Calculated properties

Crystal & Symmetry & Case & Method & Remark & Result \\
\hline
anion fragmentation (ZrF$_2$(OH)⁻ → ZrF$_2$ + OH⁻, gas phase) & - & - & ωB97M-V//ωB97X-D3(BJ) & not checked against measurements; a ground state's spin is unsure & dissociation energy D_0 4.78 eV \\
adatom-reconstructed clean Ge(111)-2×2 & - & reaction Si2H6(g) → Si2H5* + H* (dissociative adsorption; Si2H5 goes to the Ge rest atom and H to the Ge adatom) at an adatom and the nearest rest atom (bare Ge and bare Ge), cell cross-section 1.66 nm² parallel to the surface & r2SCAN+rVV10 & - & transition-state interatomic distance of the Si–Ge bond made in the reaction 2.66 Å; transition-state interatomic distance of the H–Ge bond made in the reaction 1.93 Å; TS bond length of the Si–H bond that is cleaved 1.74 Å; lower bound on the imaginary frequency of the transition state 271 cm-1 \\
gas-phase dissociative electron attachment e⁻ + InMe(NEt2) → InMe⁻ + NEt2 & - & - & B2GP-PLYP-D3(BJ)//ωB97X-D3(BJ) & not checked against measurements & E$_{th}$ (thermochemical, 0 K) 0.97 eV \\
Ag adatom on a free-standing 1T-HfS$_2$ monolayer containing a single top-layer S vacancy & - & - & r2SCAN+rVV10 & not checked against measurements & crossing barrier from the upper face to the lower face, with the landed adatom as initial state 3.20 eV; E$_a$ for penetration of the sheet from below, from the landing site 1.08 eV \\
vapor-phase ligand metathesis of Al(CH$_3$)$_2$Cl with Si$_2$H$_6$ giving AlH(CH$_3$)Cl and CH$_3$SiH$_2$SiH$_3$ & - & - & ωB97X-D3(BJ) & - & distance between the Al and C atoms of the reacting bond in the first reactant 1.94 Å; Mayer bond order of the reacting Al-C bond in the first reactant 1.10; Hirshfeld charge of Al in the first reactant 0.58 e; reacting Si-H bond distance in reactant 2 1.49 Å; MBO(Si–H) for the reacting bond in the second reactant 0.95; Hirshfeld atomic charge of Si at the reaction center in reactant 2 0.2 e \\
BN & #216 & full 60° dislocation, dislocation with b = 1/2⟨110⟩ lying along ⟨110⟩ in the (111) slip plane, lowest-lying core structure located, periodic dipole model, 12 Å between cores & DFT (r2SCAN) & the same calculation in HSE06 missed its lab check & HOMO position above bulk E$_v$, both cores considered, bulk bandgap 5.0 eV 1.97 eV; E$_{LUMO}$ − E$_{VBM}$(bulk), lowest over both cores (bulk E$_g$ = 5.0 eV) 2.67 eV \\
(111) surface of iridium with 25% of its fcc hollows occupied by oxygen in a 2×2 superstructure & - & Ru atom (bonded to H and 10 C) of intact adsorbed Ru(EtCp)2, adsorption density 0.98 nm⁻² & PBEsol ΔSCF on r2SCAN+rVV10 geometries & its lab check passed, but had no case like this; partly dissociated, with a bond stretched by over 18%; its calibration, in a metal, may not carry over; less sure for a transition metal in a compound & E$_B$(Ru 3d5/2) (E$_F$ = 0, calibrated to one experimental line) 280.56 eV \\
amorphous InGaZnO$_4$ & - & O atom (bonded to 2 In, 1 Ga and 1 Zn; 3.01 Å from the defect) at an O vacancy holding one H (charge -1; as H on metal; the missing O was bonded to 3 In and 1 Ga; nearest metals In at 2.1 Å, In at 2.3 Å, Ga at 2.4 Å, In at 2.6 Å and Ga at 3.7 Å) & HSE06 on r2SCAN geometries & such values missed their lab check; a learned potential made the glass; metals trap two of the electrons, and in HSE06 such forms are almost never as stable as charge +1 & C_Q (e²qQ/h) of ¹⁷O -1.52 MHz \\
Si & - & Ge interstitial defect, lowest-energy structure taken separately for each charge & hybrid DFT (HSE06) & - & one third of the trace of the isotropic elastic dipole tensor, Tr(P)/3, in the +2 charge state with the Fermi energy at the valence-band edge (positive if the defect expands the lattice) 10.1 eV \\
CH2OH adsorbed on Ru(0001) precovered with 3.9 O per nm² & - & 1.02 nm² cell & optB88-vdW//rev-vdW-DF2 & the same calculation in rev-vdW-DF2 missed its lab check on clean surfaces & ΔE$_{form}$ with CH$_4$, H$_2$O and H$_2$ gases as the energy reference 0.96 eV; E$_{ads}$ − E$_{ads}$(clean surface), positive if weaker 0.14 eV \\
gas-phase reaction Ti(N(CH3)2)2Cl2 → TiH(N(CH3)2)Cl2 + CH3NCH2 & - & - & CCSD(T)//PBE0-D3(BJ) & not checked against measurements & molar enthalpy of reaction at 298 K 225.3 kJ mol⁻¹ \\
the reaction CH2NC* + O* → CHNC* + OH* on Ni(111) & - & - & RPBE//rev-vdW-DF2 & - & E$_{act}$ vs. separately adsorbed reactants 1.88 eV \\
a-HfO$_2$ & - & reaction Hf-O + HCl → Hf-Cl + H-O of one molecule with one Hf-O bond, at one 1.92 Å bond picked for a low transition state and for a low product, with the attacked Hf bonded to 7 O, and the leaving O to 2 Hf at an angle of 113° to the bond, in the product & r2SCAN+rVV10 & a learned potential made the glass; other bonds change too; the molecule falls apart with no barrier; the attacked bond doesn't fully break & Hf···O separation of the attacked centre and the leaving atom 2.07 Å; r(Hf_attacked–Cl_molecule) 2.71 Å; internuclear distance r from the transferred H to the Cl of the attacking molecule 2.02 Å; distance between the leaving O and the transferred H 0.97 Å \\
gas-phase As(NH$_2$)$_2$ fragmentation yielding As(NH$_2$) and NH$_2$ & - & - & ωB97M-V//ωB97X-D3(BJ) & not checked against measurements; a ground state's spin is unsure & BDE at 0 K 2.84 eV \\
gas-phase reaction NiCp2 → NiCp + Cp & - & - & ωB97M-V//PBE0-D3(BJ) & not checked against measurements; unsure, as CCSD(T) disagrees & BDE_298 333.9 kJ mol⁻¹; ΔG (298 K, 1 bar) 273 kJ mol⁻¹; ΔG (500 K, 1 bar) 232 kJ mol⁻¹; ΔG (700 K, 1 bar) 191 kJ mol⁻¹ \\
amorphous In-Ga-Zn oxide (In:Ga:Zn = 2:1:2) & - & Zn atom (bonded to 4 O at 1.87 to 2.13 Å), defect-free, quenched sample 2 & r2SCAN with semicore states & such values missed their lab check; a learned potential made the glass & ⁶⁷Zn quadrupolar coupling constant C_Q -30.8 MHz \\
Zn and Si co-doped wurtzite GaN (4.17% and 4.17% of cation sites, respectively) & - & zero stress, single Ga$_{44}$Zn$_2$Si$_2$N$_{48}$ SQS, lowest-energy unconstrained switching path found, 48 f.u. reversed & HSE06 on r2SCAN+rVV10 geometries & - & theoretical E$_g$ (at the transition state) 2.96 eV \\
corundum (Al$_2$O$_3$) & - & native O interstitial, lowest-energy structure taken separately for each charge & DFT (r2SCAN) & not checked against measurements & lowest eigenvalue of the elastic dipole tensor in charge state 0 (positive for lattice expansion) 9.6 eV; P$_2$ (q = 0), elastic dipole tensor eigenvalue with P$_1$ ≤ P$_2$ ≤ P$_3$ (positive for expansion) 10.6 eV; largest principal value of the elastic dipole tensor in charge state 0 (positive for lattice expansion) 17.0 eV \\
wurtzite GaN with Ca on 6.25% of the cation sites and compensating vacancies on 2.08% of the N sites & - & stress-free, one quasi-random Ga45Ca3N47 cell, lowest unconstrained path found for polarization reversal in 48 formula units & DFT (LDA) & not checked against measurements & barrier height for polarization switching 103.9 meV per formula unit \\
β-Si3N4 & P63/m & interstitial Pt, charge +1, spin 1/2, about Ci symmetry, nucleus: N with 3 Si at 1.74 to 1.75 Å, 2.67 Å from the atom with the most spin, mean of 2 alike & hybrid DFT (HSE06) & - & p-projected spin magnetization within the atom's PAW sphere -0.005 electrons \\
OZn & - & N replacing O, μ$_{tot}$(q = 0) = 1 μB, μ$_{tot}$(q = -1) = 0 μB & DFT (r2SCAN) & this level is far from its measurements; from an extrapolated curve; such barriers missed their lab check, and real ones can be far lower & ΔE$_b$ for hole capture, q = -1 (classical, from potential energy curves along the configuration coordinate) 0.04 eV \\
fcc Cu bicrystal with an asymmetric 52.2° Σ75 boundary (3 -4 0)∥(2 -11 10) and interstitial F at the boundary & - & MLFF-screened site, rank 1 out of 62 counting from the most stable, areal solute concentration 1.04 atoms/nm² & LAK + Landauer transport & the same calculation in r2SCAN missed its lab check on pure metals' clean boundaries & impurity-induced excess boundary resistance (resistance × area) 0.068 fΩ m²; specific resistance 0.270 fΩ m²; mean electron reflectivity 23.9 %; Landauer–Büttiker conductance per unit area 0.8870 ×10¹⁵ S/m² \\
perovskite polymorph of KNbO$_3$ & - & pseudomorphic (001) layer, in-plane strain ε$_{xx}$ = ε$_{yy}$ = 0%, R3m, pseudocubic axes b ≥ a, one domain, constant-strain conditions at 0 K & DFT (LDA) & the same calculation in r2SCAN+rVV10 missed its lab check; seems to include a switch that may be irreversible; the cell is polar, so this may be a frozen ferroelectric's response; r2SCAN+rVV10 missed a lab check of how strain shifts anatase's soft mode & P$_{ind}$ normal to the film (E = 1 MV/cm, softer sense) 41.89 μC/cm²; energy density ∫E dP on charging to 1 MV/cm in the softer of the two out-of-plane directions 2.38 J/cm³ \\
amorphous mixed oxide of indium, gallium and zinc in the atomic proportions 5:1:6 & - & O atom (bonded to 1 In, 1 Ga and 2 Zn at 1.88 to 2.15 Å), defect-free, melt-quenched sample 2 & DFT (r2SCAN) & such values missed their lab check; a learned potential made the glass & C_Q (e²qQ/h) of ¹⁷O 1.77 MHz; asymmetry parameter of the nuclear quadrupole interaction 0.79 \\
Lu$_2$Ni$_3$Si$_5$ & #72 & r²SCAN geometry, c < a < b setting & r2SCAN with spin–orbit coupling + Boltzmann transport with a constant relaxation time & the same calculation in r2SCAN missed its lab check on Hall coefficients for a constant mean free path & weak-field ordinary Hall coefficient at 295 K with the magnetic field along the a axis 10.2 ×10⁻¹⁰ m³/C; ordinary Hall effect (OHE) coefficient in a weak b-axis magnetic field at 295 K (negative for electrons) 9.35 ×10⁻¹⁰ m³/C; weak-field ordinary Hall constant at 295 K for a c-axis field (positive if hole-like) 13.4 ×10⁻¹⁰ m³/C; direction-averaged ordinary low-field Hall coefficient R$_H$ at 295 K (negative for electrons) 11.0 ×10⁻¹⁰ m³/C \\
amorphous In-Ga-Zn oxide (In:Ga:Zn = 1:1:2) & - & In atom (neighbours O at 2.07, 2.07 and 2.12 Å; nearest metal Zn at 2.99 Å; 3.38 Å from the defect) with the most spin in its sphere at an O vacancy holding one H (charge 0; as H on metal; the missing O was bonded to 3 In and 1 Zn; nearest metals Zn at 1.9 Å, In at 2.2 Å, In at 2.8 Å, In at 3.4 Å and Zn at 3.8 Å) & HSE06 on r2SCAN geometries & a learned potential made the glass; this form is never the stable one in HSE06 & spin-up minus spin-down s-electron count in the atomic PAW sphere 0.143 electrons; p-projected spin density integrated over the atomic PAW sphere 0.089 electrons; d-orbital spin population in the atom's PAW sphere 0.006 electrons \\
MoS$_2$ with 4 layers stacked AbA, CaC, AbA, BaB from the bottom up & - & stacking listed bottom to top, anions in uppercase & r2SCAN+rVV10 & not checked against measurements & theoretical E$_g$ 1.12 eV \\
amorphous mixed oxide of indium, gallium and zinc in the atomic proportions 1:4:1 & - & O atom (neighbours Ga at 1.82 Å (which has 4 O), Ga at 1.89 Å (4 O), In at 2.31 Å (4 O); 2.71 Å from the defect) at an O vacancy (charge +1; the missing O was bonded to 1 In and 2 Ga; nearest metals In at 1.2 Å, Ga at 2.6 Å, Ga at 3.1 Å, Ga at 3.3 Å and Zn at 3.4 Å) & DFT (r2SCAN) & a learned potential made the glass; this form is never the stable one in HSE06 & spin-up minus spin-down s-electron count in the atomic PAW sphere 0.011 electrons; p-projected spin density integrated over the atomic PAW sphere 0.057 electrons \\
bare W(110) & - & reaction C6H6N* + H2 → aniline + H* at a full inhibitor layer of aniline (bound by aniline → C6H6N* + ½ H2; 2.0 per nm²), 1.48 nm² cell, gas at 10 Pa & transition-state theory on optB88-vdW//r2SCAN+rVV10 & r2SCAN+rVV10 missed its lab check on layers' densities and losses & Arrhenius activation energy for desorption of the gaseous product at 250 °C 2.54 eV; log10 of the rate coefficient for desorption of the gaseous product in s⁻¹ at 250 °C -4.2 \\
interstitial H in a stack of orthorhombic Hf0.5Zr0.5O2 between TiN(111) electrodes with 5.6 more O per nm² & - & 2.6 Å into the electrode, measured from interface 1, 6.3×10¹³/cm² & DFT (r2SCAN) & one site in one model; the oxide holds a little charge at the Fermi level; only its sign was checked against measurements & Δφ$_{bn}$ (positive if EWF rises) 0.03 eV \\
*Mo(HCl)(NH)Cl$_3$ → *Mo(NH)Cl$_3$ + *HCl on β-Mo$_2$N(001) (Mo/N-terminated) & - & - & harmonic transition-state theory on r2SCAN+rVV10//rev-vdW-DF2 & the same calculation in rev-vdW-DF2 missed its lab check on barriers; the program warned about an electronic state; only an estimate, as no saddle converged & log10 of the site-normalized backward rate constant in s⁻¹ at unit coverages, 300 °C 8.0 \\
amorphous WO$_3$ with 4.1 OH/nm² (model of the native oxide on W) & - & tricarbonyl(trimethylenemethane)ruthenium adsorbed on a full inhibitor layer of butylphosphonic acid (bound by BuPO3H2 + OH* → PC4H10O3* + H2O; 1.4 per nm²), less one molecule per cell,, cell footprint 1.46 nm² & transition-state theory on r2SCAN+rVV10 & not checked against measurements; one patch of a glass that a learned potential made; with estimated vibrations & k$_B$ T² d ln k$_{des}$/dT for molecular desorption at 250 °C 0.64 eV; log10 of the pre-exponential for desorption of the adsorbed molecule without reaction, in s⁻¹, at 250 °C 17.6; log10 of the rate coefficient for molecular desorption in s⁻¹ at 150 °C 9.9; log10 of the rate coefficient for molecular desorption in s⁻¹ at 250 °C 11.4; log10 of the rate coefficient for molecular desorption in s⁻¹ at 350 °C 12.4 \\